Simulation summary

a Σ3(112) Cu grain boundary co-doped with S at interstitial position 1 and O on the small-volume Cu site was studied in DFT-r2SCAN, where its segregation energy per defect equals -0.71 eV and its grain boundary expansion equals 1.57 angstrom.
a Σ13(134) grain boundary in Ir with N in hole 3 and F for its roomy atom and N for its tight atom was studied in DFT-r2SCAN, where its segregation energy per defect equals -0.9 eV, its EGB equals 0.7 J m⁻² and its grain boundary expansion equals 1.26 angstrom.
Within DFT-r2SCAN, a Σ5(310) grain boundary in Cu with C in hole 2 is found to have a segregation energy per defect of -0.69 eV and a grain boundary expansion of 0.431 angstrom.
the Ru (10-15) GB + S interstitial (site #1) was studied in PET-MAD (a learned potential, grain ang: 18, relaxed ang: 13), where its segregation energy per defect equals -1.29 eV, its EGB equals 1.03 J m⁻² and its grain boundary expansion equals 0.462 angstrom.
the Ru (31-40) GB + O interstitial (site #1) was studied in DFT-r2SCAN, where its segregation energy per defect equals -1.96 eV and its grain boundary expansion equals 0.434 angstrom.
Within HSE06 (our DFT code, on a learned potential's structure, coarse mesh), a (10-11) grain boundary in Ru with C in hole 3, in a 2-fold cell is found to have a segregation energy per defect of -0.31 eV and an EGB of 0.45 J m⁻².
Co Σ11(113) with C_i at GB site 1 was studied in r2SCAN (VASP, cutoff ev: 450, mesh ang: 32), where its segregation energy per defect equals -0.69 eV and its EGB equals -0.52 J m⁻².
Within r2SCAN (our DFT code, on a learned potential's structure, coarse mesh), a Σ3(112) grain boundary in W with H in hole 1 and Si for its roomy atom is found to have a segregation energy per defect of -0.31 eV and an EGB of -0.0200 J m⁻².
a (10-13) grain boundary in Ru with a vacancy at the expanded site was studied in r2SCAN (our DFT code, on a learned potential's structure, mesh ang: 32), where its segregation energy per defect equals -0.235 eV and its EGB equals 2.721 J m⁻².
Within DFT-r2SCAN, a Σ11(113) GB in Rh with substitutional C at the compressed site is found to have a segregation energy per defect of 0.53 eV, an EGB of 1.21 J m⁻² and a grain boundary expansion of 0.939 angstrom.
Within DFT-r2SCAN, the Σ13(510) Cu GB (variant 2) with V_Cu at the loose site plus V_Cu at the tight site is found to have a segregation energy per defect of -1.07 eV, an EGB of 1.165 J m⁻², a grain boundary expansion of 0.273 angstrom and a specific resistance of 0.143 fΩ m².
a Σ27(115) grain boundary in Cu with O for its roomy atom, in a 3-fold cell was studied in PET-MAD (a learned potential), where its segregation energy per defect equals 0.0400 eV and its grain boundary expansion equals 0.547 angstrom.